First-principles data

When CaTa2O4 (space group Pbcm) (temperature: 300) is calculated with DFT-r2SCAN, the lattice thermal conductivity along c at 300 K by the Boltzmann equation in r2SCAN is 47.07 W/(m K).
When Ge3 Os4 Re4 Si10 (space group C2/c, no. 15) is calculated with DFT-r2SCAN, the formation energy is -0.29 eV/atom.